Calculated properties

rutile TiO2 with 1 Ba for Ti and 1 O vacancy in 16 formula units, lowest arrangement found, stress-free, space group P1, the ideal rutile cell's axes a ≤ b, single domain at 0 K and fixed strain by DFT (LDA) (remark: the same calculation in r2SCAN+rVV10 missed its lab check; the rutile cell is partly reconstructed; the rutile cell can't hold a distortion that may lower it; the cell is polar, so this may be a frozen ferroelectric's response; undoped rutile TiO2 comes out much too soft) → orientationally averaged static dielectric constant 62.3, static relative permittivity along the a axis 48.8, static permittivity in the b direction 59.0, static dielectric constant along c 79.0
polar orthorhombic (Pca21) ZrO<sub>2</sub> with Ca on 3.12% of the cation sites and compensating vacancies on 1.56% of the O sites, (111) film, in-plane biaxial strain 0%, a single quasi-random Zr<sub>31</sub>CaO<sub>63</sub> configuration by DFT-r2SCAN (remark: not checked against measurements) → average low-frequency dielectric constant at constant strain 25.9, static relative permittivity ε<sub>r</sub> along the film normal at constant strain 26.4, tr(ε<sub>∞</sub>)/3 4.96, static dielectric constant along the long a axis at fixed strain 21.8, ε<sub>b</sub> at fixed strain (static) 27.4, ε<sub>cc</sub>(0) at fixed strain, c being the polar axis 28.5
TiO<sub>2</sub>/GeO<sub>2</sub> superlattice (rutile phase, (100) stacking), 5 then 1 cation planes per repeat, cell relaxed to zero stress and then held fixed, P2/m symmetry, axes referred to ideal rutile, one domain, 0 K by DFT (LDA) (remark: the same calculation in r2SCAN+rVV10 missed its lab check; undoped rutile TiO2 comes out much too soft) → orientationally averaged static dielectric constant 121, out-of-plane static dielectric constant 62.4, static relative permittivity along the a axis 62.4, static permittivity in the b direction 82.4, static dielectric constant along c 218
polar Pca2₁ phase of ZrO<sub>2</sub> with 12.5 cat.% Ta and N on 6.25% of anion sites, zero pressure, one Zr<sub>28</sub>Ta<sub>4</sub>O<sub>60</sub>N<sub>4</sub> SQS by DFT-r2SCAN → average low-frequency dielectric constant at constant strain 27.3, static dielectric constant along the long a axis at fixed strain 22.6, ε<sub>b</sub> at fixed strain (static) 28.7, ε<sub>cc</sub>(0) at fixed strain, c being the polar axis 30.7
Mo:HfO<sub>2</sub>, monoclinic P21/c, with Mo on 6.25% and compensating vacancies on 3.12% of the cation sites, zero pressure, one Hf<sub>29</sub>Mo<sub>2</sub>O<sub>64</sub> SQS by DFT-HSE06 → average low-frequency dielectric constant at constant strain 18.2, lowest principal static dielectric constant at constant strain 16.2, intermediate principal component of the static permittivity tensor (clamped) 18.8, largest principal static dielectric constant at fixed strain 19.6
BaZrO<sub>3</sub> perovskite, monodomain R-3c phase under (111) epitaxial strain of +2%, referred to pseudocubic axes a ≤ b ≤ c, fixed-strain response at 0 K by DFT-PBEsol (remark: not checked against measurements) → orientationally averaged static dielectric constant 71.7, static ε<sub>r</sub> perpendicular to the film surface 62.4, static relative permittivity along the a axis 71.7, static permittivity in the b direction 71.7, static dielectric constant along c 71.8
Ce-doped t-Hf<sub>0.5</sub>Zr<sub>0.5</sub>O<sub>2</sub> (P42/nmc, 6.25% Ce on cation sites), epitaxial constraint: polar phase (111), biaxial strain 0%, orientation of lowest energy for this phase, 1 SQS, Hf<sub>15</sub>Zr<sub>15</sub>Ce<sub>2</sub>O<sub>64</sub> by DFT-PBEsol (remark: the same calculation in r2SCAN+rVV10 missed its lab check; functionals disagree widely) → average low-frequency dielectric constant at constant strain 62.6, clamped out-of-plane static dielectric constant, with the fourfold axis tilted about 55° from the normal 65.9, lowest principal static dielectric constant at constant strain 20.4, intermediate principal component of the static permittivity tensor (clamped) 75.3, largest principal static dielectric constant at fixed strain 92.0
polar orthorhombic (Pca21) HfO<sub>2</sub> with Co on 9.38% of the cation sites and compensating vacancies on 4.69% of the O sites, zero pressure, one Hf<sub>29</sub>Co<sub>3</sub>O<sub>61</sub> SQS by r2SCAN+rVV10 → average low-frequency dielectric constant at constant strain 21.7, static dielectric constant along the long a axis at fixed strain 18.7, ε<sub>b</sub> at fixed strain (static) 22.4, ε<sub>cc</sub>(0) at fixed strain, c being the polar axis 24.1
perovskite SrTiO3 with 1 Ba for Sr in 4 formula units, (001) film clamped to the lattice of SrMoO3, space group Pm, pseudocubic axes a ≤ b, single domain at 0 K and fixed strain by DFT (LDA) (remark: the same calculation in r2SCAN+rVV10 missed its lab check; for one orientation of the dopants; the cell is polar, so this may be a frozen ferroelectric's response; omits the quantum motion that keeps real SrTiO3 non-polar) → orientationally averaged static dielectric constant 132, static ε<sub>r</sub> perpendicular to the film surface 172, static relative permittivity along the a axis 109, static permittivity in the b direction 116, static dielectric constant along c 172
P42/nmc tetragonal ZrO<sub>2</sub>, La on 12.5% of cation sites, compensating O vacancies on 3.12% of O sites, epitaxial constraint: polar phase (111), biaxial strain -2%, orientation of lowest energy for this phase, 1 SQS, Zr<sub>28</sub>La<sub>4</sub>O<sub>62</sub> by DFT-r2SCAN (remark: the same calculation in r2SCAN+rVV10 missed its lab check; the tetragonal cell is distorted, and is tetragonal only on average) → average low-frequency dielectric constant at constant strain 35.5, clamped out-of-plane static dielectric constant, with the fourfold axis tilted about 55° from the normal 42.4, lowest principal static dielectric constant at constant strain 22.8, intermediate principal component of the static permittivity tensor (clamped) 32.5, largest principal static dielectric constant at fixed strain 51.1
P21/c HfO<sub>2</sub> with 12.5% of the cations replaced by Al, charge-balanced by O vacancies at 3.12% site concentration, epitaxial constraint: polar phase (001), biaxial strain +2%, orientation of lowest energy for this phase, 1 SQS, Hf<sub>28</sub>Al<sub>4</sub>O<sub>62</sub> by DFT-r2SCAN (remark: not checked against measurements) → average low-frequency dielectric constant at constant strain 18.3, static relative permittivity perpendicular to the film, strain fixed, long and twofold axes in-plane 20.8, tr(ε<sub>∞</sub>)/3 4.35, lowest principal static dielectric constant at constant strain 15.0, intermediate principal component of the static permittivity tensor (clamped) 18.4, largest principal static dielectric constant at fixed strain 21.4
monoclinic (P21/c) ZrO2 with La on 6.25% of the cation sites and V on 6.25% of the cation sites, stress-free, one quasi-random Zr28La2V2O64 cell by r2SCAN+rVV10 → average low-frequency dielectric constant at constant strain 22.4, lowest principal static dielectric constant at constant strain 17.3, intermediate principal component of the static permittivity tensor (clamped) 23.4, largest principal static dielectric constant at fixed strain 26.5
polar orthorhombic (Pca21) ZrO2 with Al on 6.25% of the cation sites and Ta on 6.25% of the cation sites, stress-free, one quasi-random Zr28Al2Ta2O64 cell by DFT (LDA) → average low-frequency dielectric constant at constant strain 25.1, static dielectric constant along the long a axis at fixed strain 20.7, ε<sub>b</sub> at fixed strain (static) 27.1, ε<sub>cc</sub>(0) at fixed strain, c being the polar axis 27.4
polar orthorhombic (Pca21) Hf0.5Zr0.5O2 with Ca on 3.12% of the cation sites and compensating vacancies on 1.56% of the O sites, (001) film at +3% biaxial strain, one quasi-random Zr16Hf15CaO63 cell by DFT (LDA) (remark: not checked against measurements) → average low-frequency dielectric constant at constant strain 26.4, static relative permittivity ε<sub>r</sub> along the film normal at constant strain 26.7, tr(ε<sub>∞</sub>)/3 5.26, static dielectric constant along the long a axis at fixed strain 22.2, ε<sub>b</sub> at fixed strain (static) 30.2, ε<sub>cc</sub>(0) at fixed strain, c being the polar axis 26.7
polar orthorhombic (Pca21) ZrO2 with uncompensated vacancies on 3.12% of the O sites, (111) film at -2% biaxial strain, Zr32O62 cell by DFT-PBEsol (remark: not checked against measurements) → average low-frequency dielectric constant at constant strain 24.9, static relative permittivity ε<sub>r</sub> along the film normal at constant strain 26.4, tr(ε<sub>∞</sub>)/3 6.07, static dielectric constant along the long a axis at fixed strain 21.9, ε<sub>b</sub> at fixed strain (static) 26.5, ε<sub>cc</sub>(0) at fixed strain, c being the polar axis 26.3
polar orthorhombic (Pca21) HfO2 with Ga on 12.5% of the cation sites and Ta on 12.5% of the cation sites, stress-free, one quasi-random Hf24Ga4Ta4O64 cell by DFT-PBEsol → average low-frequency dielectric constant at constant strain 25.0, static dielectric constant along the long a axis at fixed strain 20.5, ε<sub>b</sub> at fixed strain (static) 28.1, ε<sub>cc</sub>(0) at fixed strain, c being the polar axis 26.4
polar orthorhombic (Pca21) ZrO2 with Sc on 6.25% of the cation sites, compensating vacancies on 1.56% of the O sites and uncompensated vacancies on 1.56% of the O sites, stress-free, one quasi-random Zr30Sc2O62 cell by DFT-r2SCAN (remark: not checked against measurements) → average low-frequency dielectric constant at constant strain 26.0, tr(ε<sub>∞</sub>)/3 5.18, static dielectric constant along the long a axis at fixed strain 21.6, ε<sub>b</sub> at fixed strain (static) 27.2, ε<sub>cc</sub>(0) at fixed strain, c being the polar axis 29.0
tetragonal (P42/nmc) ZrO2 with Mg on 3.12% of the cation sites and compensating vacancies on 1.56% of the O sites, clamped to the polar phase's (001) plane at -2% biaxial strain, in its own lowest orientation, one quasi-random Zr31MgO63 cell by DFT (LDA) (remark: the same calculation in r2SCAN+rVV10 missed its lab check) → average low-frequency dielectric constant at constant strain 34.2, static permittivity normal to the film at fixed strain, with its fourfold axis in the film's plane 43.1, lowest principal static dielectric constant at constant strain 21.0, intermediate principal component of the static permittivity tensor (clamped) 38.3, largest principal static dielectric constant at fixed strain 43.4
P21/c Hf<sub>0.5</sub>Zr<sub>0.5</sub>O<sub>2</sub> with 9.38% of the cations replaced by Be, charge-balanced by O vacancies at 4.69% site concentration, zero pressure, one Zr<sub>15</sub>Hf<sub>14</sub>Be<sub>3</sub>O<sub>61</sub> SQS by DFT-HSE06 → average low-frequency dielectric constant at constant strain 16.8, lowest principal static dielectric constant at constant strain 15.0, intermediate principal component of the static permittivity tensor (clamped) 17.3, largest principal static dielectric constant at fixed strain 18.2
monoclinic P21/c Hf<sub>0.5</sub>Zr<sub>0.5</sub>O<sub>2</sub> co-doped with Ca (6.25%) and Nb (12.5%) on the cation sublattice, zero pressure, one Hf<sub>13</sub>Zr<sub>13</sub>Nb<sub>4</sub>Ca<sub>2</sub>O<sub>64</sub> SQS by DFT-HSE06 → average low-frequency dielectric constant at constant strain 19.6, lowest principal static dielectric constant at constant strain 16.1, intermediate principal component of the static permittivity tensor (clamped) 20.4, largest principal static dielectric constant at fixed strain 22.3
Hf<sub>0.5</sub>Zr<sub>0.5</sub>O<sub>2</sub> (polar orthorhombic, Pca2_1) co-doped with Gd on 3.12% and Ga on 3.12% of cation sites, with charge-compensating vacancies on 1.56% of the O sublattice, zero pressure, one Hf<sub>15</sub>Zr<sub>15</sub>GdGaO<sub>63</sub> SQS by r2SCAN+rVV10 → average low-frequency dielectric constant at constant strain 24.0, static dielectric constant along the long a axis at fixed strain 20.4, ε<sub>b</sub> at fixed strain (static) 24.9, ε<sub>cc</sub>(0) at fixed strain, c being the polar axis 26.7
monoclinic P21/c HfO<sub>2</sub> co-doped with Al (3.12%) and Ta (3.12%) on the cation sublattice, zero pressure, one Hf<sub>30</sub>AlTaO<sub>64</sub> SQS by DFT-PBEsol → average low-frequency dielectric constant at constant strain 18.6, lowest principal static dielectric constant at constant strain 15.3, intermediate principal component of the static permittivity tensor (clamped) 19.3, largest principal static dielectric constant at fixed strain 21.2
Ce-doped monoclinic HfO<sub>2</sub> (P21/c) with 6.25% of cation sites substituted, zero pressure, one Hf<sub>30</sub>Ce<sub>2</sub>O<sub>64</sub> SQS by DFT-r2SCAN → average low-frequency dielectric constant at constant strain 18.6, lowest principal static dielectric constant at constant strain 15.6, intermediate principal component of the static permittivity tensor (clamped) 19.2, largest principal static dielectric constant at fixed strain 21.1
perovskite SrTiO<sub>3</sub> with 1 Y and 1 Ta both substituting for Ti per 4 formula units, most stable configuration found, fully relaxed, P1 symmetry, pseudocubic a ≤ b ≤ c, clamped single-domain values at 0 K by DFT (LDA) (remark: the same calculation in r2SCAN+rVV10 missed its lab check; the cell is polar, so this may be a frozen ferroelectric's response; omits the quantum motion that keeps real SrTiO3 non-polar) → orientationally averaged static dielectric constant 52.0, static relative permittivity along the a axis 84.8, static permittivity in the b direction 34.9, static dielectric constant along c 36.2
polar orthorhombic (Pca21) ZrO2 with N on 1.56% of the anion sites and F on 1.56% of the anion sites, stress-free, Zr32O62NF cell by r2SCAN+rVV10 → average low-frequency dielectric constant at constant strain 24.7, static dielectric constant along the long a axis at fixed strain 21.3, ε<sub>b</sub> at fixed strain (static) 26.3, ε<sub>cc</sub>(0) at fixed strain, c being the polar axis 26.6
tetragonal (P42/nmc) ZrO2 with Gd on 12.5% of the cation sites, Ce on 6.25% of the cation sites and compensating vacancies on 3.12% of the O sites, stress-free, one quasi-random Zr26Gd4Ce2O62 cell by DFT-r2SCAN (remark: the same calculation in r2SCAN+rVV10 missed its lab check; the tetragonal cell is distorted, and is tetragonal only on average) → average low-frequency dielectric constant at constant strain 31.3, lowest principal static dielectric constant at constant strain 25.6, intermediate principal component of the static permittivity tensor (clamped) 29.7, largest principal static dielectric constant at fixed strain 38.6
Ti-doped t-HfO<sub>2</sub> (P42/nmc, 6.25% Ti on cation sites), epitaxial constraint: polar phase (001), biaxial strain 0%, orientation of lowest energy for this phase, 1 SQS, Hf<sub>30</sub>Ti<sub>2</sub>O<sub>64</sub> by r2SCAN+rVV10 (remark: this method missed its lab check; the tetragonal cell is distorted, and is tetragonal only on average) → average low-frequency dielectric constant at constant strain 32.8, static permittivity normal to the film at fixed strain, with its fourfold axis in the film's plane 41.6, lowest principal static dielectric constant at constant strain 18.4, intermediate principal component of the static permittivity tensor (clamped) 38.3, largest principal static dielectric constant at fixed strain 41.9
polar orthorhombic (Pca21) Hf<sub>0.5</sub>Zr<sub>0.5</sub>O<sub>2</sub> with Sn on 18.8% of the cation sites, zero pressure, one Hf<sub>13</sub>Zr<sub>13</sub>Sn<sub>6</sub>O<sub>64</sub> SQS by DFT (LDA) → average low-frequency dielectric constant at constant strain 22.8, static dielectric constant along the long a axis at fixed strain 19.2, ε<sub>b</sub> at fixed strain (static) 24.2, ε<sub>cc</sub>(0) at fixed strain, c being the polar axis 24.9
polar orthorhombic (Pca21) Hf<sub>0.5</sub>Zr<sub>0.5</sub>O<sub>2</sub> with Zn on 3.12% of the cation sites and compensating vacancies on 1.56% of the O sites, zero pressure, one Zr<sub>16</sub>Hf<sub>15</sub>ZnO<sub>63</sub> SQS by DFT (LDA) → average low-frequency dielectric constant at constant strain 23.0, static dielectric constant along the long a axis at fixed strain 20.0, ε<sub>b</sub> at fixed strain (static) 24.7, ε<sub>cc</sub>(0) at fixed strain, c being the polar axis 24.3
P42/nmc tetragonal HfO<sub>2</sub>, In on 18.8% of cation sites, compensating O vacancies on 4.69% of O sites, zero pressure, one Hf<sub>26</sub>In<sub>6</sub>O<sub>61</sub> SQS by DFT-HSE06 (remark: the same calculation in r2SCAN+rVV10 missed its lab check; the tetragonal cell is distorted, and is tetragonal only on average) → average low-frequency dielectric constant at constant strain 23.5, lowest principal static dielectric constant at constant strain 21.5, intermediate principal component of the static permittivity tensor (clamped) 23.3, largest principal static dielectric constant at fixed strain 25.7
P21/c ZrO<sub>2</sub> with 6.25% of the cations replaced by Al, charge-balanced by O vacancies at 1.56% site concentration, epitaxial constraint: polar phase (001), biaxial strain 0%, orientation of lowest energy for this phase, 1 SQS, Zr<sub>30</sub>Al<sub>2</sub>O<sub>63</sub> by DFT-r2SCAN (remark: not checked against measurements) → average low-frequency dielectric constant at constant strain 19.5, static permittivity normal to the film at fixed strain, with its long axis along the film's normal and its twofold axis in the film's plane 16.6, tr(ε<sub>∞</sub>)/3 4.75, lowest principal static dielectric constant at constant strain 16.3, intermediate principal component of the static permittivity tensor (clamped) 20.6, largest principal static dielectric constant at fixed strain 21.7
Ruddlesden–Popper (RP) compound Sr<sub>3</sub>Ti<sub>2</sub>O<sub>7</sub>, (001) film clamped to the lattice of SrVO3, space group Ccce, the ideal Ruddlesden-Popper cell's axes a ≤ b, single domain at 0 K and fixed strain by r2SCAN+rVV10 with PBEsol's Born charges and ε∞ (remark: this method missed its lab check) → orientationally averaged static dielectric constant 53.7, static ε<sub>r</sub> perpendicular to the film surface 34.1, static relative permittivity along the a axis 63.6, static permittivity in the b direction 63.6, static dielectric constant along c 34.1